Computed values

At the DD-RSH-CAM level, interstitial Cl in ScAl7N8 (space group Cm) (an ordered alloy) (remark: the guest may have taken a host atom's site; this charge state isn't settled) shows a distance from the Cl atom to its nearest neighbour, Al (charge +4) of 2.30 Å.
At the HSE06 level, Cl on P's site in InAlP2 (space group P-4m2) shows a distance from the Cl atom to its nearest neighbour, Al (charge +2) of 2.55 Å, a displacement of the Cl atom from the lattice site (charge +2) of 0.09 Å, a distance from the Cl atom to its nearest neighbour, Al (charge 0) of 2.34 Å and a displacement of the Cl atom from the lattice site (charge 0) of 1.01 Å.